| formula | case | functional | remark | Bader charge of the reacting Ru atom at the transition state [e] | Bader charge of the reacting C atom at the transition state [e] | Bader charge of the reacting H atom at the transition state [e] |
|---|---|---|---|---|---|---|
| bare Ru(0001) surface | reaction Ru(tmm)(CO)3 → C7H5O3Ru* + H* (by C-H scission; Ru(tmm)(CO)3 = tricarbonyl(trimethylenemethane)ruthenium) at a full inhibitor layer of benzenethiol (bound by PhSH → C6H5* + S* + ½ H2; 1.9 per nm²), 1.57 nm² periodic slab model | r²SCAN+rVV10 | the inhibitors move aside, over an unknown barrier | 0.13 | -0.34 | -0.06 |